formula  theory  remark  result
gas-phase reaction SiHCl3 + (CH3)3CNH2 → SiHCl2NHC(CH3)3 + HCl  ωB97M-V//ωB97X-D3(BJ)  -  enthalpy change from reactants to products at 298 K 14.7 kJ/mol; reaction free energy ΔG at 100 °C and 1 bar 23.4 kJ/mol; reaction free energy ΔG at 200 °C and 1 bar 26.3 kJ/mol; reaction free energy ΔG at 300 °C and 1 bar 29.2 kJ/mol; reaction free energy ΔG at 400 °C and 1 bar 32.0 kJ/mol
elementary step Pt(PF3)* + * → Pt* + PF3* on Pt(111)  optB88-vdW//rev-vdW-DF2  this method puts whole depositions too far uphill  reaction energy E_rxn, non-interacting separate adsorbates 0.28 eV